Calculated properties

CH3 adsorbed on Al/Sc-terminated Al3Sc(111) precovered with 3.0 (Cp) per nm², 2.03 nm² cell | RPBE//rev-vdW-DF2 (remark: the same calculation in rev-vdW-DF2 missed its lab check on clean surfaces; the surface itself rearranges; may include a further rebuilding of the surface; the clean surface's cell may differ in width) | adsorption energy difference from the bare surface (positive if weaker) 0.29 eV
CH3 adsorbed on Mo(110) precovered with 1.1 PhMe per nm², in-plane cell area 1.75 nm² | rev-vdW-DF2 (remark: this method missed its lab check on clean surfaces; the clean surface's cell may differ in width) | adsorption energy difference from the bare surface (positive if weaker) 0.03 eV
ZnCl2 adsorbed on Ru(0001) precovered with 15.7 Zn per nm², 1.02 nm² cell | rev-vdW-DF2 (remark: this method missed its lab check on clean surfaces; an adsorbed state may be short-lived) | adsorption energy difference from the bare surface (positive if weaker) 1.02 eV
SiH₃SiH₂ on Si-terminated CoSi₂(111) with 1.8 preadsorbed PF₃ per nm², in-plane cell area 1.12 nm² | optB88-vdW//rev-vdW-DF2 (remark: the same calculation in rev-vdW-DF2 missed its lab check on clean surfaces; an adsorbed state may be short-lived; a bond is so stretched that an adsorbate may be little more than its pieces) | adsorption energy difference from the bare surface (positive if weaker) 0.27 eV